First-principles data

According to DFT-PBEsol, polar orthorhombic (space group No. 29) HfO2 with Ce on 12.5% of cation sites, the dopants arranged to fill adjacent cation planes normal to c in turn (fully relaxed Hf28Ce4O64 supercell, single-domain, x_1 along the long axis and x_3 along P, with P referenced to fluorite) (remark: not checked against measurements) has an elastic constant C11 of 360 GPa, an elastic constant C22 of 387 GPa, an elastic constant C33 of 375 GPa, an elastic constant C23 of 136 GPa, an elastic constant C13 of 119 GPa and an elastic constant C12 of 151 GPa. According to hybrid DFT (HSE06), Sc-doped wurtzite GaN with Sc on 41.7% of cation sites, filling adjacent (0001) planes one after another (fully relaxed Ga28Sc20N48 supercell, single-domain) (remark: not checked against measurements) has an elastic constant C11 of 284 GPa, an elastic constant C12 of 122 GPa, an elastic constant C13 of 116 GPa, an elastic constant C33 of 267 GPa and an elastic constant C44 of 66 GPa. At the DFT (r2SCAN) level, Pca2_1 HfO2:(Al,Gd) with 3.12% Al and 3.12% Gd on the cation sublattice and 1.56% charge-compensating V_O on the O sublattice (no applied stress, random alloy modelled by one Hf30AlGdO63 SQS, single-domain, axis convention: 1 the longest axis, 3 parallel to P on the fluorite-referenced branch) (remark: not checked against measurements) shows an elastic constant C11 of 332 GPa, an elastic constant C22 of 396 GPa, an elastic constant C33 of 395 GPa, an elastic constant C23 of 129 GPa, an elastic constant C13 of 97 GPa and an elastic constant C12 of 131 GPa. According to DFT-PBEsol, polar orthorhombic (Pca21) ZrO2 with Ti on 6.25% of the cation sites ((001) film at -3% biaxial strain, one quasi-random Zr30Ti2O64 cell, single domain, axis 1 the long one and 3 along the polarization as counted from fluorite) (remark: not checked against measurements) has an elastic constant C11 of 455 GPa, an elastic constant C22 of 372 GPa, an elastic constant C33 of 401 GPa, an elastic constant C23 of 156 GPa, an elastic constant C13 of 143 GPa and an elastic constant C12 of 212 GPa. According to DFT (LDA), Ba-doped polar orthorhombic ZrO2 (Pca2₁) with Ba on 3.12% of cation sites and charge-compensating vacancies on 1.56% of O sites ((001) film, +3% biaxial strain, Zr31BaO63 SQS cell, single domain, axis 1 = long axis, axis 3 ∥ P (fluorite reference)) (remark: not checked against measurements) has an elastic constant C11 of 220 GPa, an elastic constant C22 of 317 GPa, an elastic constant C33 of 307 GPa, an elastic constant C23 of 96 GPa, an elastic constant C13 of 69 GPa and an elastic constant C12 of 54 GPa. According to hybrid DFT (HSE06), Pca2_1 Hf0.5Zr0.5O2:(Gd,Ga) with 3.12% Gd and 3.12% Ga on the cation sublattice and 1.56% charge-compensating V_O on the O sublattice (no applied stress, random alloy modelled by one Hf15Zr15GdGaO63 SQS, single-domain, axis convention: 1 the longest axis, 3 parallel to P on the fluorite-referenced branch) (remark: not checked against measurements) has an elastic constant C11 of 331 GPa, an elastic constant C22 of 402 GPa, an elastic constant C33 of 399 GPa, an elastic constant C23 of 132 GPa, an elastic constant C13 of 99 GPa and an elastic constant C12 of 134 GPa. According to DFT (LDA), Sn-doped polar orthorhombic HfO2 (Pca2₁) with Sn on 3.12% of cation sites (no applied stress, random alloy modelled by one Hf31SnO64 SQS, single-domain, axis convention: 1 the longest axis, 3 parallel to P on the fluorite-referenced branch) (remark: not checked against measurements) has an elastic constant C11 of 423 GPa, an elastic constant C22 of 417 GPa, an elastic constant C33 of 401 GPa, an elastic constant C23 of 139 GPa, an elastic constant C13 of 131 GPa and an elastic constant C12 of 170 GPa. According to r2SCAN+rVV10, Pca2_1 Hf0.5Zr0.5O2:(La,Sc) with 6.25% La and 6.25% Sc on the cation sublattice and 3.12% charge-compensating V_O on the O sublattice (no applied stress, random alloy modelled by one Hf14Zr14La2Sc2O62 SQS, single-domain, axis convention: 1 the longest axis, 3 parallel to P on the fluorite-referenced branch) (remark: not checked against measurements; the polar phase is strongly distorted) has an elastic constant C11 of 318 GPa, an elastic constant C22 of 391 GPa, an elastic constant C33 of 391 GPa, an elastic constant C23 of 135 GPa, an elastic constant C13 of 115 GPa and an elastic constant C12 of 134 GPa. According to r2SCAN+rVV10, Li/P co-substituted wurtzite AlN with cation-site fractions of 8.33% Li and 8.33% P (zero stress, one Al40Li4P4N48 special quasirandom structure (SQS), single-domain) (remark: not checked against measurements) has an elastic constant C11 of 356 GPa, an elastic constant C12 of 125 GPa, an elastic constant C13 of 100 GPa, an elastic constant C33 of 296 GPa and an elastic constant C44 of 110 GPa. According to r2SCAN+rVV10, polar orthorhombic (Pca21) HfO2 with Mg on 3.12% of the cation sites and compensating vacancies on 1.56% of the O sites ((111) film at 0% biaxial strain, one quasi-random Hf31MgO63 cell, single domain, axis 1 the long one and 3 along the polarization as counted from fluorite) (remark: not checked against measurements) has an elastic constant C11 of 390 GPa, an elastic constant C22 of 404 GPa, an elastic constant C33 of 402 GPa, an elastic constant C23 of 131 GPa, an elastic constant C13 of 115 GPa and an elastic constant C12 of 148 GPa. According to DFT-PBEsol, Mn-doped polar orthorhombic HfO2 (Pca2₁) with Mn on 6.25% of cation sites and charge-compensating vacancies on 3.12% of O sites (no applied stress, random alloy modelled by one Hf30Mn2O62 SQS, single-domain, axis convention: 1 the longest axis, 3 parallel to P on the fluorite-referenced branch) (remark: not checked against measurements) has an elastic constant C11 of 351 GPa, an elastic constant C22 of 361 GPa, an elastic constant C33 of 368 GPa, an elastic constant C23 of 124 GPa, an elastic constant C13 of 111 GPa and an elastic constant C12 of 137 GPa. According to r2SCAN+rVV10, polar orthorhombic (Pca21) Hf0.5Zr0.5O2 with Ga on 6.25% of the cation sites and compensating vacancies on 1.56% of the O sites ((111) film at +2% biaxial strain, one quasi-random Hf15Zr15Ga2O63 cell, single domain, axis 1 the long one and 3 along the polarization as counted from fluorite) (remark: not checked against measurements) has an elastic constant C11 of 261 GPa, an elastic constant C22 of 355 GPa, an elastic constant C33 of 375 GPa, an elastic constant C23 of 114 GPa, an elastic constant C13 of 69 GPa and an elastic constant C12 of 86 GPa. According to r2SCAN+rVV10, polar orthorhombic (Pca21) ZrO2 with Nd on 12.5% of the cation sites and compensating vacancies on 3.12% of the O sites (stress-free, one quasi-random Zr28Nd4O62 cell, single domain, axis 1 the long one and 3 along the polarization as counted from fluorite) (remark: not checked against measurements; the polar phase is strongly distorted) has an elastic constant C11 of 314 GPa, an elastic constant C22 of 392 GPa, an elastic constant C33 of 375 GPa, an elastic constant C23 of 138 GPa, an elastic constant C13 of 99 GPa and an elastic constant C12 of 125 GPa. According to hybrid DFT (HSE06), polar orthorhombic (Pca21) HfO2 with Y on 6.25% of the cation sites, Gd on 6.25% of the cation sites and compensating vacancies on 3.12% of the O sites (stress-free, one quasi-random Hf28Y2Gd2O62 cell, single domain, axis 1 the long one and 3 along the polarization as counted from fluorite) (remark: not checked against measurements) has an elastic constant C11 of 328 GPa, an elastic constant C22 of 384 GPa, an elastic constant C33 of 389 GPa, an elastic constant C23 of 130 GPa, an elastic constant C13 of 103 GPa and an elastic constant C12 of 136 GPa. According to DFT (LDA), In/La co-substituted wurtzite AlN with cation-site fractions of 8.33% In and 8.33% La (zero stress, one Al40In4La4N48 special quasirandom structure (SQS), single-domain) (remark: not checked against measurements) has an elastic constant C11 of 316 GPa, an elastic constant C12 of 138 GPa, an elastic constant C13 of 111 GPa, an elastic constant C33 of 315 GPa and an elastic constant C44 of 84 GPa. According to DFT (r2SCAN), In-doped polar orthorhombic ZrO2 (Pca2₁) with In on 6.25% of cation sites and charge-compensating vacancies on 1.56% of O sites ((001) film, -2% biaxial strain, Zr30In2O63 SQS cell, single domain, axis 1 = long axis, axis 3 ∥ P (fluorite reference)) (remark: not checked against measurements) has an elastic constant C11 of 414 GPa, an elastic constant C22 of 388 GPa, an elastic constant C33 of 409 GPa, an elastic constant C23 of 149 GPa, an elastic constant C13 of 132 GPa and an elastic constant C12 of 187 GPa. At the hybrid DFT (HSE06) level, wurtzite GaN with In on 33.3% of the cation sites (stress-free, one quasi-random Ga32In16N48 cell, single domain) (remark: not checked against measurements) shows an elastic constant C11 of 309 GPa, an elastic constant C12 of 125 GPa, an elastic constant C13 of 98 GPa, an elastic constant C33 of 331 GPa and an elastic constant C44 of 81 GPa. According to r2SCAN+rVV10, Ca/Sn co-substituted wurtzite AlN with cation-site fractions of 8.33% Ca and 8.33% Sn (zero stress, one Al40Ca4Sn4N48 special quasirandom structure (SQS), single-domain) (remark: not checked against measurements) has an elastic constant C11 of 339 GPa, an elastic constant C12 of 131 GPa, an elastic constant C13 of 110 GPa, an elastic constant C33 of 316 GPa and an elastic constant C44 of 99 GPa. At the DFT (LDA) level, polar orthorhombic (Pca21) ZrO2 with Y on 12.5% of the cation sites and compensating vacancies on 3.12% of the O sites ((001) film at +2% biaxial strain, one quasi-random Zr28Y4O62 cell, single domain, axis 1 the long one and 3 along the polarization as counted from fluorite) (remark: not checked against measurements; a more distorted form of the stress-free polar phase is lower) shows an elastic constant C11 of 306 GPa, an elastic constant C22 of 344 GPa, an elastic constant C33 of 339 GPa, an elastic constant C23 of 120 GPa, an elastic constant C13 of 110 GPa and an elastic constant C12 of 110 GPa. According to r2SCAN+rVV10, Mg/Ta co-substituted wurtzite AlN with cation-site fractions of 16.7% Mg and 8.33% Ta (zero stress, one Al36Mg8Ta4N48 special quasirandom structure (SQS), single-domain) (remark: not checked against measurements) has an elastic constant C11 of 340 GPa, an elastic constant C12 of 134 GPa, an elastic constant C13 of 113 GPa, an elastic constant C33 of 285 GPa and an elastic constant C44 of 104 GPa. At the DFT (r2SCAN) level, Sr/Mo co-substituted Pca2₁ ZrO2 (Sr on 3.12% of cation sites, Mo on 3.12% of cation sites) (no applied stress, random alloy modelled by one Zr30SrMoO64 SQS, single-domain, axis convention: 1 the longest axis, 3 parallel to P on the fluorite-referenced branch) (remark: not checked against measurements) shows an elastic constant C11 of 247 GPa, an elastic constant C22 of 349 GPa, an elastic constant C33 of 344 GPa, an elastic constant C23 of 107 GPa, an elastic constant C13 of 61 GPa and an elastic constant C12 of 86 GPa. According to DFT (r2SCAN), La-doped polar orthorhombic ZrO2 (Pca2₁) with La on 6.25% of cation sites and charge-compensating vacancies on 1.56% of O sites ((111) film, -1% biaxial strain, Zr30La2O63 SQS cell, single domain, axis 1 = long axis, axis 3 ∥ P (fluorite reference)) (remark: not checked against measurements) has an elastic constant C11 of 344 GPa, an elastic constant C22 of 354 GPa, an elastic constant C33 of 360 GPa, an elastic constant C23 of 122 GPa, an elastic constant C13 of 110 GPa and an elastic constant C12 of 137 GPa. According to DFT-PBEsol, wurtzite ZnO with 16.7% Mg on the cation sublattice ((0001)-oriented film at -2% biaxial strain, single Zn40Mg8O48 special quasirandom structure, monodomain) (remark: not checked against measurements) has an elastic constant C11 of 204 GPa, an elastic constant C12 of 128 GPa, an elastic constant C13 of 114 GPa, an elastic constant C33 of 245 GPa and an elastic constant C44 of 33 GPa. According to DFT (r2SCAN), wurtzite GaN with Hf on 12.5% of the cation sites and compensating vacancies on 4.17% of the cation sites (stress-free, one quasi-random Ga40Hf6N48 cell, single domain) (remark: not checked against measurements) has an elastic constant C11 of 303 GPa, an elastic constant C12 of 129 GPa, an elastic constant C13 of 100 GPa, an elastic constant C33 of 292 GPa and an elastic constant C44 of 84 GPa.